Computed values

compound	case	theory	remark	result
Ge–Ge bond cleavage in the SiGe cluster model GeH(GeH3)(SiH3)-GeH3 by F⁻ in aqueous solution	direct mechanism with no adduct intermediate, 3 additional explicit waters, etchant concentration 1 mol/L	ωB97M-V/SMD//B3LYP-D4	this method missed its lab check	electronic energy of the reactant complex relative to the separated reactants -25.6 kJ/mol; electronic energy of the intermediate relative to the separated reactants (with the bond broken and a new group on the center) 79.7 kJ/mol; electronic energy of the second transition state relative to the separated reactants (Ge-O forms and H transfer) 116.4 kJ/mol; electronic energy of the product complex relative to the separated reactants 21.7 kJ/mol
aqueous cleavage of the Si-C bond of Si(OH)3-CH2NH2 (a cluster model of a low-k film, as made or after a plasma) by OH⁻	with 3 extra explicit water molecules and 1 M etchant, via an associative route	ωB97M-V/SMD//B3LYP-D4	this method missed its lab check	electronic energy of the reactant complex relative to the separated reactants -93.6 kJ/mol; electronic energy of the first transition state relative to the separated reactants (Si-O forms) -14.7 kJ/mol; electronic energy of the intermediate relative to the separated reactants (adduct) -35.7 kJ/mol; electronic energy of the second transition state relative to the separated reactants (Si-C breaks and H transfer) 14.1 kJ/mol; electronic energy of the product complex relative to the separated reactants -191.5 kJ/mol
Si(NH2)2(OH)-N(SiH3)2 + H3PO4 reaction in water (Si–N bond breaking, silicon nitride cluster model)	with 3 extra explicit water molecules and 1 M etchant, via an associative route	ωB97M-V/SMD//B3LYP-D4	this method missed its lab check	electronic energy of the reactant complex relative to the separated reactants -74.8 kJ/mol; electronic energy of the first transition state relative to the separated reactants (Si-O forms) -75.6 kJ/mol; electronic energy of the first intermediate relative to the separated reactants (adduct) -107.9 kJ/mol; electronic energy of the second transition state relative to the separated reactants (H transfer) -68.1 kJ/mol; electronic energy of the second intermediate relative to the separated reactants (adduct) -99.4 kJ/mol; electronic energy of the third transition state relative to the separated reactants (Si-N breaks) -88.9 kJ/mol
attack of HF in water that breaks the Si-Si bond of SiH2(OH)-Si(SiH3)(GeH3)2 (a model cluster for SiGe)	with 3 extra explicit water molecules and 1 M etchant, via an associative route	ωB97M-V/SMD//B3LYP-D4	this method missed its lab check	electronic energy of the reactant complex relative to the separated reactants -38.3 kJ/mol; electronic energy of the first transition state relative to the separated reactants (Si-F forms and 2 H transfers) -10.6 kJ/mol; electronic energy of the first intermediate relative to the separated reactants (adduct) -17.9 kJ/mol; electronic energy of the second transition state relative to the separated reactants (Si-Si breaks) -1.1 kJ/mol; electronic energy of the second intermediate relative to the separated reactants (with the bond broken and a new group on the center) -13.8 kJ/mol; electronic energy of the third transition state relative to the separated reactants (H transfer) -4.9 kJ/mol
HF-mediated Si–O bond scission in the SiO2 model cluster Si(OSiH3)(OH)2-OH in water	with 3 extra explicit water molecules and 1 M etchant, via an associative route	ωB97M-V/SMD//B3LYP-D4	this method missed its lab check	electronic energy of the reactant complex relative to the separated reactants -36.1 kJ/mol; electronic energy of the first transition state relative to the separated reactants (Si-F forms and 2 H transfers) -10.8 kJ/mol; electronic energy of the first intermediate relative to the separated reactants (adduct) -34.9 kJ/mol; electronic energy of the second transition state relative to the separated reactants (H transfer) -11.5 kJ/mol; electronic energy of the second intermediate relative to the separated reactants (adduct) -47.0 kJ/mol; electronic energy of the third intermediate relative to the separated reactants (adduct) -46.7 kJ/mol
the aqueous cleavage of the Si-O bond of Si(NHSiH3)2(OH)-OSiH3 (a cluster model of silicon oxynitride) by water	3 further explicit waters, in pure water, associative path	ωB97M-V/SMD//B3LYP-D4	this method missed its lab check	electronic energy of the reactant complex relative to the separated reactants -33.7 kJ/mol; electronic energy of the first transition state relative to the separated reactants (Si-O forms and 2 H transfers) 17.2 kJ/mol; electronic energy of the intermediate relative to the separated reactants (adduct) 12.0 kJ/mol; electronic energy of the second transition state relative to the separated reactants (Si-O breaks and H transfer) 25.5 kJ/mol; electronic energy of the product complex relative to the separated reactants -24.1 kJ/mol
OH⁻-induced splitting of SiF3-OSi(OH)2F (SiO2 model cluster) at its Si–O bond under aqueous conditions	with 3 extra explicit water molecules and 1 M etchant, via an associative route	ωB97M-V/SMD//B3LYP-D4	this method missed its lab check	electronic energy of the reactant complex relative to the separated reactants -118.1 kJ/mol; electronic energy of the first intermediate relative to the separated reactants (adduct) -132.6 kJ/mol; electronic energy of the second transition state relative to the separated reactants (2 H transfers) -119.4 kJ/mol; electronic energy of the second intermediate relative to the separated reactants (adduct) -183.4 kJ/mol; electronic energy of the third transition state relative to the separated reactants (Si-O forms) -154.1 kJ/mol; electronic energy of the third intermediate relative to the separated reactants (adduct) -166.4 kJ/mol
the aqueous cleavage of the Hf-N bond of Hf(OH)3-NHHf(OH)3 (a cluster model of the oxidised surface of a nitride of Hf) by H3PO4	3 further explicit waters, etchant at 1 mol/L, a path on which the metal first binds the new group	ωB97M-V/SMD//B3LYP-D4	this method missed its lab check; includes the metal's uptake of water; the metal may hold too few waters; forms with a further bridge, which can be much lower, were left out	electronic energy of the reactant complex relative to the separated reactants -235.4 kJ/mol; electronic energy of the first transition state relative to the separated reactants (Hf-O forms) -221.2 kJ/mol; electronic energy of the intermediate relative to the separated reactants (with the bond whole and a new group other than water on the metal) -301.0 kJ/mol; electronic energy of the product complex relative to the separated reactants -346.0 kJ/mol
H3PO4-mediated aqueous Si–O bond hydrolysis in the Si(NH2)2(OH)-OSiH3 cluster model of SiO_xN_y	with 3 extra explicit water molecules and 1 M etchant, via an associative route	ωB97M-V/SMD//B3LYP-D4	this method missed its lab check	electronic energy of the reactant complex relative to the separated reactants -73.2 kJ/mol; electronic energy of the first intermediate relative to the separated reactants (adduct) -116.0 kJ/mol; electronic energy of the second transition state relative to the separated reactants (H transfer) -95.1 kJ/mol; electronic energy of the second intermediate relative to the separated reactants (adduct) -142.1 kJ/mol; electronic energy of the third transition state relative to the separated reactants (Si-O forms) -109.0 kJ/mol; electronic energy of the third intermediate relative to the separated reactants (adduct) -143.0 kJ/mol
splitting of Si(CH3)(OH)2–OSiH3 (a cluster mimicking low-k organosilica) at the Si–O bond by HF and H3O⁺ acting together in water	explicit solvation by 3 extra waters, 1 molar etchant in preassociated form, associative channel	ωB97M-V/SMD//B3LYP-D4	this method missed its lab check	electronic energy of the reactant complex relative to the separated reactants -41.1 kJ/mol; electronic energy of the first transition state relative to the separated reactants (Si-F forms and 3 H transfers) 0.4 kJ/mol; electronic energy of the first intermediate relative to the separated reactants (adduct) -52.8 kJ/mol; electronic energy of the second transition state relative to the separated reactants (H transfer) -13.1 kJ/mol; electronic energy of the second intermediate relative to the separated reactants (adduct) -22.8 kJ/mol; electronic energy of the third transition state relative to the separated reactants (Si-O breaks and H transfer) -22.0 kJ/mol
HF-assisted hydrolysis of the Si–O bond in Si(CH3)(OH)2-OSiH3 (a low-k organosilicate cluster model) in aqueous solution	direct mechanism with no adduct intermediate, 3 additional explicit waters, etchant concentration 1 mol/L	ωB97M-V/SMD//B3LYP-D4	this method missed its lab check	electronic energy of the reactant complex relative to the separated reactants -41.8 kJ/mol; electronic energy of the transition state relative to the separated reactants (Si-O forms, Si-O breaks and 5 H transfers) 31.5 kJ/mol; electronic energy of the product complex relative to the separated reactants -27.5 kJ/mol
HF-mediated Ge–Si bond scission in the SiGe model cluster GeH3-SiH3 in water	direct mechanism with no adduct intermediate, 3 additional explicit waters, etchant concentration 1 mol/L	ωB97M-V/SMD//B3LYP-D4	this method missed its lab check	electronic energy of the reactant complex relative to the separated reactants -16.7 kJ/mol; electronic energy of the transition state relative to the separated reactants (Ge-F forms, Ge-Si breaks and H transfer) 137.9 kJ/mol; electronic energy of the product complex relative to the separated reactants -24.7 kJ/mol
wet-etch reaction in which aqueous HF2⁻ breaks the Ge-Ge bond of germanium modeled as a GeH(GeH3)F-GeH3 cluster	with 3 extra explicit water molecules and 1 M etchant, via an associative route	ωB97M-V/SMD//B3LYP-D4	this method missed its lab check	electronic energy of the reactant complex relative to the separated reactants -29.8 kJ/mol; electronic energy of the first intermediate relative to the separated reactants (adduct) -40.5 kJ/mol; electronic energy of the second intermediate relative to the separated reactants (with the bond broken and a new group on the center) 68.5 kJ/mol; electronic energy of the third transition state relative to the separated reactants (2 H transfers) 100.8 kJ/mol; electronic energy of the product complex relative to the separated reactants -53.8 kJ/mol
Si(OH)F2-H + H2O2 reaction (Si–H oxidation, aqueous)	3 more waters included explicitly, 1 mol dm⁻³ etchant, oxidation proceeds stepwise	ωB97M-V/SMD//B3LYP-D4	this method missed its lab check	electronic energy of the reactant complex relative to the separated reactants -32.4 kJ/mol; electronic energy of the first transition state relative to the separated reactants (Si-O forms and H transfer) -14.5 kJ/mol; electronic energy of the intermediate relative to the separated reactants (adduct) -17.3 kJ/mol; electronic energy of the second transition state relative to the separated reactants (H-O forms, Si-H breaks, O-O breaks and H transfer) 38.7 kJ/mol; electronic energy of the product complex relative to the separated reactants -495.8 kJ/mol
Si–Si bond rupture in aqueous medium with HF as the etching species (silicon represented by the cluster SiH(OH)2–SiH3)	with 3 extra explicit water molecules and 1 M etchant, via an associative route	ωB97M-V/SMD//B3LYP-D4	this method missed its lab check	electronic energy of the reactant complex relative to the separated reactants -33.5 kJ/mol; electronic energy of the first transition state relative to the separated reactants (Si-F forms and H transfer) -6.0 kJ/mol; electronic energy of the intermediate relative to the separated reactants (adduct) -18.5 kJ/mol; electronic energy of the second transition state relative to the separated reactants (Si-Si breaks and 3 H transfers) 20.7 kJ/mol; electronic energy of the product complex relative to the separated reactants -169.3 kJ/mol
aqueous cleavage of the Si-N bond of Si(OH)3-NH2 (a cluster model of silicon nitride) by NH2OH (by its O)	with 3 extra explicit water molecules and 1 M etchant, via an associative route	ωB97M-V/SMD//B3LYP-D4	this method missed its lab check	electronic energy of the reactant complex relative to the separated reactants -44.1 kJ/mol; electronic energy of the first transition state relative to the separated reactants (Si-O forms) -28.6 kJ/mol; electronic energy of the first intermediate relative to the separated reactants (adduct) -46.5 kJ/mol; electronic energy of the second transition state relative to the separated reactants (H transfer) -40.0 kJ/mol; electronic energy of the second intermediate relative to the separated reactants (adduct) -74.2 kJ/mol; electronic energy of the third transition state relative to the separated reactants (Si-N breaks) -47.6 kJ/mol
aqueous cleavage of the Si-O bond of Si(OH)2-O in the ring Si(OH)2O(Si(OH)2O) (a cluster model of strained SiO2) by water	associative reaction in pure water with 3 more waters included explicitly	ωB97M-V/SMD//B3LYP-D4	this method missed its lab check	electronic energy of the reactant complex relative to the separated reactants -61.8 kJ/mol; electronic energy of the first transition state relative to the separated reactants (Si-O forms) -40.3 kJ/mol; electronic energy of the first intermediate relative to the separated reactants (adduct) -60.5 kJ/mol; electronic energy of the second transition state relative to the separated reactants (H transfer) -46.5 kJ/mol; electronic energy of the second intermediate relative to the separated reactants (adduct) -44.1 kJ/mol; electronic energy of the third transition state relative to the separated reactants (Si-O breaks and H transfer) -42.6 kJ/mol
aqueous cleavage of the Ge-F bond of [GeF5-F]²⁻ by water	3 further explicit waters, in pure water, dissociative path	ωB97M-V/SMD//B3LYP-D4	this method missed its lab check; continuum solvation is poor at so high a charge	electronic energy of the reactant complex relative to the separated reactants -45.1 kJ/mol; electronic energy of the first transition state relative to the separated reactants (Ge-F breaks) 52.3 kJ/mol; electronic energy of the intermediate relative to the separated reactants (with the bond broken and nothing in its place) 49.2 kJ/mol; electronic energy of the second transition state relative to the separated reactants (Ge-O forms) 50.9 kJ/mol; electronic energy of the product complex relative to the separated reactants -13.0 kJ/mol
Ge-Si bond oxidation in an aqueous medium with HO2⁻ as the oxidant (SiGe represented by a GeH3-SiH3 cluster)	3 more waters included explicitly, 1 mol dm⁻³ etchant, oxidation proceeds stepwise	ωB97M-V/SMD//B3LYP-D4	this method missed its lab check	electronic energy of the reactant complex relative to the separated reactants -19.4 kJ/mol; electronic energy of the first transition state relative to the separated reactants (Si-O forms) -21.8 kJ/mol; electronic energy of the intermediate relative to the separated reactants (with the bond whole) -35.9 kJ/mol; electronic energy of the second transition state relative to the separated reactants (Ge-O forms, Ge-Si breaks, O-O breaks and H transfer) 0.8 kJ/mol; electronic energy of the product complex relative to the separated reactants -476.7 kJ/mol
reaction of Si(SiH3)(OH)2-SiH3 with H2O2/HF in water (Si-Si bond oxidation, silicon cluster model)	multi-step oxidation pathway, 3 extra explicit waters, 1 mol L⁻¹ pre-associated etchant	ωB97M-V/SMD//B3LYP-D4	this method missed its lab check	electronic energy of the reactant complex relative to the separated reactants -43.0 kJ/mol; electronic energy of the first transition state relative to the separated reactants (Si-O forms and H transfer) 15.2 kJ/mol; electronic energy of the intermediate relative to the separated reactants (adduct) 6.9 kJ/mol; electronic energy of the second transition state relative to the separated reactants (Si-O forms, Si-Si breaks, O-O breaks and 2 H transfers) 34.8 kJ/mol; electronic energy of the product complex relative to the separated reactants -594.8 kJ/mol
Si(OSiH3)2(OH)-NHSiH3 + OH⁻ reaction in water (Si–N cleavage, silicon oxynitride cluster model)	with 3 extra explicit water molecules and 1 M etchant, via an associative route	ωB97M-V/SMD//B3LYP-D4	this method missed its lab check	electronic energy of the reactant complex relative to the separated reactants -84.4 kJ/mol; electronic energy of the first transition state relative to the separated reactants (Si-O forms and H transfer) -43.6 kJ/mol; electronic energy of the first intermediate relative to the separated reactants (adduct) -90.2 kJ/mol; electronic energy of the second transition state relative to the separated reactants (H transfer) -44.8 kJ/mol; electronic energy of the second intermediate relative to the separated reactants (adduct) -55.5 kJ/mol; electronic energy of the third transition state relative to the separated reactants (Si-N breaks and H transfer) -55.3 kJ/mol
splitting of the Ge-Ge bond by HF under aqueous conditions in the GeHF2-GeH3 cluster representing germanium	with 3 extra explicit water molecules and 1 M etchant, via an associative route	ωB97M-V/SMD//B3LYP-D4	this method missed its lab check	electronic energy of the reactant complex relative to the separated reactants -23.5 kJ/mol; electronic energy of the first transition state relative to the separated reactants (Ge-F forms and H transfer) -22.2 kJ/mol; electronic energy of the first intermediate relative to the separated reactants (adduct) -30.7 kJ/mol; electronic energy of the second intermediate relative to the separated reactants (with the bond broken and a new group on the center) 119.7 kJ/mol; electronic energy of the third transition state relative to the separated reactants (H transfer) 120.9 kJ/mol; electronic energy of the product complex relative to the separated reactants -31.1 kJ/mol
aqueous cleavage of the Si-O bond of Si(CH3)(OH)2-OSiH3 (a cluster model of a low-k organosilicate) by water (helped by F⁻)	with 3 extra explicit water molecules and 1 M etchant, via an associative route	ωB97M-V/SMD//B3LYP-D4	this method missed its lab check	electronic energy of the reactant complex relative to the separated reactants -56.2 kJ/mol; electronic energy of the first transition state relative to the separated reactants (Si-O forms) -1.1 kJ/mol; electronic energy of the intermediate relative to the separated reactants (adduct) -0.9 kJ/mol; electronic energy of the second transition state relative to the separated reactants (Si-O breaks and H transfer) 37.5 kJ/mol; electronic energy of the product complex relative to the separated reactants -50.0 kJ/mol
aqueous cleavage of the Si-H bond of Si(SiH3)(PH2)(OH)-H (a cluster model of silicon with phosphorus) by OH⁻	with 3 extra explicit water molecules and 1 M etchant, via an associative route	ωB97M-V/SMD//B3LYP-D4	this method missed its lab check	electronic energy of the reactant complex relative to the separated reactants -76.5 kJ/mol; electronic energy of the first transition state relative to the separated reactants (Si-O forms and H transfer) -36.6 kJ/mol; electronic energy of the first intermediate relative to the separated reactants (adduct) -71.3 kJ/mol; electronic energy of the second transition state relative to the separated reactants (Si-H breaks) -22.7 kJ/mol; electronic energy of the second intermediate relative to the separated reactants (with the bond broken and a new group on the center) -41.2 kJ/mol; electronic energy of the third transition state relative to the separated reactants (H transfer) -37.4 kJ/mol